Simulation summary

| Crystal | Theory | Remark | Computed Tauc-plot optical bandgap [eV] | Refractive index at a wavelength of 633 nm |
|---|---|---|---|---|
| (HfO2)0.663(BaO)0.232(La2O3)0.105 glass | r2SCAN with HSE06's shift | a learned potential made the glass | 5.409 | 1.981 |
| (TiO2)0.528(SiO2)0.348(Nb2O5)0.124 glass | r2SCAN with HSE06's shift | a learned potential made the glass | 4.262 | 2.017 |